Ce₂S₂Te in P3̄m1, no. 164 / DFT-PBE / net spin moment 0.4 Bohr magnetons per atom
SeSnTe in P6₃mc, no. 186 / HSE03 / calculated energy band gap 0.0 eV